Relaxed structures from a DFT study of SiH3 adsorbed on Si-terminated Mo3Si(110) precovered with 3.7 PF3 per nm²

They can include metastable forms and reference structures, such as a clean host or a free molecule. Learned potentials proposed many of the starting structures, and made any amorphous part.

A slab (F15H3Mo48P5Si25), relaxed in rev-vdW-DF2 with the first 32 atoms held:
96
Lattice="11.9807 0 0 -3.9936 11.2955 0 0 0 22.5" pbc="T T F"
Si 5.99 0 6
Si 9.984 1.412 6
Si 1.997 2.824 6
Si 5.99 4.236 6
Si -1.997 5.648 6
Si 1.997 7.06 6
Si 5.99 8.472 6
Si -1.997 9.884 6
Mo 0.499 0.706 6.865
Mo 3.494 0.706 6.865
Mo -0.499 3.53 6.865
Mo 8.486 3.53 6.865
Mo 4.493 6.354 6.865
Mo 7.488 6.354 6.865
Mo 0.499 9.178 6.865
Mo 3.494 9.178 6.865
Mo 7.987 0.706 7.729
Mo 5.99 2.118 7.729
Mo 3.994 3.53 7.729
Mo 1.997 4.942 7.729
Mo 0 6.354 7.729
Mo -1.997 7.766 7.729
Mo 7.987 9.178 7.729
Mo 5.99 10.589 7.729
Mo 1.498 2.118 8.594
Mo 10.483 2.118 8.594
Mo 6.489 4.942 8.594
Mo 9.485 4.942 8.594
Mo 2.496 7.766 8.594
Mo 5.491 7.766 8.594
Mo -1.498 10.589 8.594
Mo 1.498 10.589 8.594
Si 11.979 0 9.438
Si 3.994 1.414 9.435
Si 8 2.831 9.444
Si 0.002 4.231 9.438
Si 3.999 5.656 9.427
Si 7.983 7.05 9.433
Si -0.016 8.461 9.439
Si 3.986 9.879 9.44
Mo 9.425 0.63 10.308
Mo 6.538 0.762 10.297
Mo 5.47 3.42 10.3
Mo 2.551 3.61 10.313
Mo 1.413 6.297 10.309
Mo -1.425 6.391 10.342
Mo -2.56 9.102 10.313
Mo 6.506 9.279 10.307
Mo 2.009 0.714 11.141
Mo 0.012 2.11 11.146
Mo 10.019 3.512 11.144
Mo 5.995 6.363 11.138
Mo 1.979 9.175 11.148
Mo 0.002 10.595 11.144
Mo 8.002 4.946 11.159
Mo 3.978 7.77 11.154
Mo 3.568 5.076 12.014
Mo 8.398 7.669 12.024
Mo 7.611 2.271 12.165
Mo 4.369 10.454 12.242
Mo 4.43 2.033 12.306
Mo 0.445 4.806 12.263
Mo -0.412 7.925 12.266
Mo 7.58 10.705 12.267
Si 5.884 4.183 12.626
Si -2.043 9.841 12.639
Si 6.023 0.097 12.654
Si 9.931 1.297 12.65
Si 2.061 2.867 12.662
Si -1.917 5.763 12.72
Si 1.937 6.966 12.665
Si 6.063 8.551 12.653
Si 8.514 3.986 13.81
H 7.698 2.402 13.946
P 0.443 4.518 14.638
P -0.358 8.303 14.632
P 4.07 10.173 14.6
P 7.833 10.82 14.638
P 4.488 2.213 14.679
H 9.64 3.559 14.695
H 7.61 4.815 14.682
F 2.809 9.335 15.061
F -0.06 9.775 15.128
F 1.097 0.312 15.19
F 0.164 3.063 15.206
F 4.087 3.564 15.393
F 10.756 0.259 15.549
F 3.57 1.248 15.52
F 5.817 1.974 15.498
F 1.719 4.843 15.502
F -1.622 8.018 15.528
F 5.113 9.367 15.485
F 7.986 9.522 15.518
F 7.885 0.099 15.578
F -0.603 5.256 15.576
F 0.707 7.595 15.562

A slab (F15H3Mo48P5Si25), relaxed in rev-vdW-DF2 with the first 32 atoms held:
96
Lattice="11.9807 0 0 -3.9936 11.2955 0 0 0 22.5" pbc="T T F"
Si 5.99 0 6
Si 9.984 1.412 6
Si 1.997 2.824 6
Si 5.99 4.236 6
Si -1.997 5.648 6
Si 1.997 7.06 6
Si 5.99 8.472 6
Si -1.997 9.884 6
Mo 0.499 0.706 6.865
Mo 3.494 0.706 6.865
Mo -0.499 3.53 6.865
Mo 8.486 3.53 6.865
Mo 4.493 6.354 6.865
Mo 7.488 6.354 6.865
Mo 0.499 9.178 6.865
Mo 3.494 9.178 6.865
Mo 7.987 0.706 7.729
Mo 5.99 2.118 7.729
Mo 3.994 3.53 7.729
Mo 1.997 4.942 7.729
Mo 0 6.354 7.729
Mo -1.997 7.766 7.729
Mo 7.987 9.178 7.729
Mo 5.99 10.589 7.729
Mo 1.498 2.118 8.594
Mo 10.483 2.118 8.594
Mo 6.489 4.942 8.594
Mo 9.485 4.942 8.594
Mo 2.496 7.766 8.594
Mo 5.491 7.766 8.594
Mo -1.498 10.589 8.594
Mo 1.498 10.589 8.594
Si -0.002 0.003 9.446
Si 3.994 1.402 9.438
Si 7.991 2.829 9.445
Si -0.001 4.225 9.424
Si 3.997 5.647 9.446
Si 7.977 7.054 9.424
Si -0.014 8.452 9.438
Si 3.985 9.881 9.438
Mo 9.419 0.637 10.306
Mo 6.534 0.769 10.297
Mo 5.447 3.445 10.306
Mo 2.59 3.578 10.304
Mo 1.457 6.268 10.317
Mo -1.448 6.424 10.331
Mo -2.564 9.111 10.317
Mo 6.503 9.282 10.304
Mo 2.007 0.704 11.149
Mo 9.998 3.521 11.131
Mo 7.975 4.95 11.133
Mo 3.988 7.774 11.149
Mo 1.976 9.16 11.144
Mo -0.01 10.564 11.144
Mo 0.019 2.116 11.155
Mo 5.983 6.37 11.155
Mo 0.439 4.824 12.021
Mo 8.396 7.671 12.021
Mo 7.608 2.289 12.208
Mo 4.407 1.972 12.253
Mo 3.569 5.088 12.257
Mo -0.434 7.858 12.318
Mo 4.383 10.46 12.254
Mo 7.601 10.71 12.257
Si 6.041 0.072 12.63
Si 9.932 1.297 12.634
Si 5.898 4.149 12.634
Si 2.058 2.924 12.663
Si -1.938 5.729 12.686
Si 1.938 7.015 12.672
Si 6.065 8.563 12.663
Si -2.019 9.813 12.672
Si 8.716 3.866 13.841
H 7.661 2.369 13.986
P 4.304 1.625 14.619
P 3.736 5.432 14.619
P 4.09 10.248 14.62
P 7.868 10.987 14.618
H 9.847 3.395 14.709
H 7.89 4.774 14.707
P -0.579 7.657 14.681
F 3.921 0.171 15.106
F 1.079 0.614 15.084
F 4.201 6.87 15.088
F 2.846 9.403 15.107
F -0.051 6.359 15.413
F -1.98 7.721 15.41
F 10.761 0.417 15.505
F 3.255 2.392 15.528
F 4.787 4.639 15.506
F 5.162 9.515 15.529
F 7.872 0.204 15.554
F 5.554 1.842 15.553
F 2.505 5.266 15.587
F 0.169 8.717 15.576
F 8.126 9.775 15.589

A slab (F15H3Mo48P5Si25), relaxed in rev-vdW-DF2 with the first 32 atoms held:
96
Lattice="11.9807 0 0 -3.9936 11.2955 0 0 0 22.5" pbc="T T F"
Si 5.99 0 6
Si 9.984 1.412 6
Si 1.997 2.824 6
Si 5.99 4.236 6
Si -1.997 5.648 6
Si 1.997 7.06 6
Si 5.99 8.472 6
Si -1.997 9.884 6
Mo 0.499 0.706 6.865
Mo 3.494 0.706 6.865
Mo -0.499 3.53 6.865
Mo 8.486 3.53 6.865
Mo 4.493 6.354 6.865
Mo 7.488 6.354 6.865
Mo 0.499 9.178 6.865
Mo 3.494 9.178 6.865
Mo 7.987 0.706 7.729
Mo 5.99 2.118 7.729
Mo 3.994 3.53 7.729
Mo 1.997 4.942 7.729
Mo 0 6.354 7.729
Mo -1.997 7.766 7.729
Mo 7.987 9.178 7.729
Mo 5.99 10.589 7.729
Mo 1.498 2.118 8.594
Mo 10.483 2.118 8.594
Mo 6.489 4.942 8.594
Mo 9.485 4.942 8.594
Mo 2.496 7.766 8.594
Mo 5.491 7.766 8.594
Mo -1.498 10.589 8.594
Mo 1.498 10.589 8.594
Si 0.002 0.008 9.425
Si 3.99 1.415 9.439
Si 7.985 2.829 9.414
Si 3.996 5.653 9.447
Si 7.993 7.058 9.441
Si 0.008 8.462 9.438
Si 4 9.897 9.414
Si 0.004 4.24 9.451
Mo 9.406 0.646 10.343
Mo 6.526 0.801 10.315
Mo 5.435 3.463 10.318
Mo 2.552 3.607 10.312
Mo 1.45 6.282 10.326
Mo -1.436 6.417 10.323
Mo -2.507 9.066 10.309
Mo 6.556 9.254 10.307
Mo 1.995 0.694 11.139
Mo 0.01 2.129 11.142
Mo 9.965 3.525 11.129
Mo 5.994 6.359 11.145
Mo 4.009 7.788 11.142
Mo 2.019 9.197 11.137
Mo -0.005 10.58 11.122
Mo 7.983 4.946 11.155
Mo 7.591 10.699 12.017
Mo 7.585 2.27 12.195
Mo 4.378 10.441 12.242
Mo 4.398 1.982 12.261
Mo 0.355 4.761 12.262
Mo 3.604 5.103 12.261
Mo 8.394 7.663 12.273
Mo -0.362 7.937 12.255
Si 6.005 0.069 12.638
Si 2.075 2.918 12.636
Si 1.944 6.976 12.636
Si 10.048 1.365 12.684
Si 5.938 4.152 12.665
Si -1.953 5.758 12.652
Si 6.029 8.543 12.661
Si -2.071 9.809 12.661
H 7.464 2.299 14.004
H 4.591 10.351 14.017
Si 8.276 0.792 14.127
P 4.186 1.68 14.608
P -0.139 4.191 14.564
P 3.803 5.583 14.601
P 8.175 7.545 14.64
P 0.086 8.48 14.56
F 10.465 3.435 14.833
F 1.127 9.661 14.795
F 3.306 0.443 15.049
F 4.138 7.082 14.998
F 7.03 6.601 15.188
F 0.755 3.145 15.357
F 4.925 4.925 15.506
F 7.853 8.815 15.523
F -1.023 9.033 15.546
H 8.26 0.783 15.61
F 5.432 1.402 15.558
F 3.492 2.722 15.572
F 2.605 5.375 15.608
F 9.318 6.95 15.563
F 0.768 7.499 15.588
F -0.302 5.227 15.735

A slab (F15H3Mo48P5Si25), relaxed in rev-vdW-DF2 with the first 32 atoms held:
96
Lattice="11.9807 0 0 -3.9936 11.2955 0 0 0 22.5" pbc="T T F"
Si 5.99 0 6
Si 9.984 1.412 6
Si 1.997 2.824 6
Si 5.99 4.236 6
Si -1.997 5.648 6
Si 1.997 7.06 6
Si 5.99 8.472 6
Si -1.997 9.884 6
Mo 0.499 0.706 6.865
Mo 3.494 0.706 6.865
Mo -0.499 3.53 6.865
Mo 8.486 3.53 6.865
Mo 4.493 6.354 6.865
Mo 7.488 6.354 6.865
Mo 0.499 9.178 6.865
Mo 3.494 9.178 6.865
Mo 7.987 0.706 7.729
Mo 5.99 2.118 7.729
Mo 3.994 3.53 7.729
Mo 1.997 4.942 7.729
Mo 0 6.354 7.729
Mo -1.997 7.766 7.729
Mo 7.987 9.178 7.729
Mo 5.99 10.589 7.729
Mo 1.498 2.118 8.594
Mo 10.483 2.118 8.594
Mo 6.489 4.942 8.594
Mo 9.485 4.942 8.594
Mo 2.496 7.766 8.594
Mo 5.491 7.766 8.594
Mo -1.498 10.589 8.594
Mo 1.498 10.589 8.594
Si 3.995 1.415 9.428
Si 7.996 2.825 9.419
Si 0 4.236 9.444
Si 3.986 5.655 9.416
Si 7.99 7.062 9.434
Si -0.001 8.481 9.438
Si 7.985 11.278 9.448
Si 3.994 9.88 9.452
Mo 9.467 0.597 10.308
Mo 6.551 0.781 10.318
Mo 5.428 3.438 10.299
Mo 2.54 3.616 10.315
Mo 1.405 6.305 10.309
Mo -1.437 6.427 10.311
Mo -2.545 9.106 10.321
Mo 6.527 9.232 10.369
Mo 2.017 0.727 11.141
Mo 0.006 2.112 11.144
Mo 9.991 3.513 11.146
Mo 7.987 4.937 11.127
Mo 5.975 6.34 11.102
Mo 3.97 7.758 11.144
Mo 0.008 10.615 11.143
Mo 1.99 9.183 11.151
Mo 7.576 2.243 12.018
Mo 3.578 5.072 12.019
Mo 8.403 7.573 12.117
Mo 4.435 2.052 12.309
Mo 0.418 4.802 12.261
Mo -0.402 7.917 12.251
Mo 4.372 10.486 12.264
Mo 7.611 10.738 12.254
Si 5.95 4.188 12.634
Si -1.922 5.723 12.633
Si -2.039 9.817 12.637
Si 6.002 0.084 12.669
Si 9.899 1.326 12.659
Si 2.055 2.88 12.665
Si 1.942 6.955 12.669
Si 5.959 8.533 12.755
H 8.437 7.203 14.004
Si 6.927 7.384 14.515
P 0.179 4.501 14.615
P -0.287 8.299 14.61
P 4.083 10.362 14.623
P 8.008 11.173 14.574
P 4.573 2.326 14.664
H 6.439 5.993 14.751
F 1.173 0.915 14.895
F -0.452 3.124 15.064
F 2.941 9.387 15.128
F 0.068 9.768 15.076
F 5.971 2.37 15.4
F 3.968 3.608 15.367
F 7.709 0.325 15.499
F 10.911 0.521 15.525
F -0.803 5.395 15.489
F 0.782 7.571 15.527
F 3.893 1.245 15.591
F 1.393 4.537 15.618
F -1.531 8.074 15.555
F 5.195 9.802 15.608
F -3.491 10.064 15.594
H 7.2 8.068 15.803

A slab (F15Mo48P5Si24), relaxed in rev-vdW-DF2 with the first 32 atoms held:
92
Lattice="11.9807 0 0 -3.9936 11.2955 0 0 0 22.5" pbc="T T F"
Si 5.99 0 6
Si 9.984 1.412 6
Si 1.997 2.824 6
Si 5.99 4.236 6
Si -1.997 5.648 6
Si 1.997 7.06 6
Si 5.99 8.472 6
Si -1.997 9.884 6
Mo 0.499 0.706 6.865
Mo 3.494 0.706 6.865
Mo -0.499 3.53 6.865
Mo 8.486 3.53 6.865
Mo 4.493 6.354 6.865
Mo 7.488 6.354 6.865
Mo 0.499 9.178 6.865
Mo 3.494 9.178 6.865
Mo 7.987 0.706 7.729
Mo 5.99 2.118 7.729
Mo 3.994 3.53 7.729
Mo 1.997 4.942 7.729
Mo 0 6.354 7.729
Mo -1.997 7.766 7.729
Mo 7.987 9.178 7.729
Mo 5.99 10.589 7.729
Mo 1.498 2.118 8.594
Mo 10.483 2.118 8.594
Mo 6.489 4.942 8.594
Mo 9.485 4.942 8.594
Mo 2.496 7.766 8.594
Mo 5.491 7.766 8.594
Mo -1.498 10.589 8.594
Mo 1.498 10.589 8.594
Si 0.007 0.001 9.445
Si 3.998 1.407 9.437
Si 7.99 2.828 9.43
Si -0.001 4.225 9.427
Si 3.992 5.655 9.445
Si 7.977 7.055 9.428
Si -0.003 8.467 9.433
Si 3.988 9.886 9.437
Mo 9.462 0.607 10.31
Mo 6.546 0.786 10.316
Mo 5.405 3.476 10.31
Mo 2.583 3.587 10.31
Mo 1.448 6.27 10.321
Mo -1.438 6.439 10.31
Mo -2.558 9.103 10.321
Mo 6.514 9.279 10.31
Mo 9.985 3.522 11.14
Mo 7.98 4.941 11.14
Mo 1.984 9.165 11.143
Mo -0.007 10.574 11.143
Mo 2.01 0.711 11.151
Mo 0.015 2.115 11.159
Mo 5.983 6.367 11.159
Mo 3.994 7.779 11.151
Mo 7.574 2.24 12.026
Mo 0.419 4.82 12.029
Mo 8.399 7.649 12.029
Mo 4.416 1.984 12.262
Mo 3.58 5.094 12.255
Mo -0.444 7.844 12.308
Mo 4.392 10.473 12.262
Mo 7.603 10.721 12.255
Si 6.024 0.048 12.639
Si 9.905 1.332 12.658
Si 2.06 2.932 12.67
Si 5.941 4.135 12.658
Si -1.958 5.703 12.652
Si 1.934 7.017 12.67
Si 6.071 8.567 12.67
Si -2.016 9.81 12.67
P 4.363 1.665 14.633
P 3.754 5.473 14.614
P 4.109 10.317 14.633
P 7.902 11.014 14.613
P -0.585 7.645 14.67
F 1.144 0.607 15.065
F 4.179 6.928 15.067
F 4.009 0.216 15.156
F 2.861 9.499 15.156
F -0.054 6.352 15.408
F -1.982 7.715 15.407
F 7.915 0.306 15.525
F 10.825 0.479 15.504
F 5.637 1.916 15.525
F 4.829 4.718 15.505
F 3.328 2.436 15.551
F 2.531 5.284 15.587
F 0.168 8.711 15.555
F 5.181 9.598 15.551
F 8.133 9.799 15.588
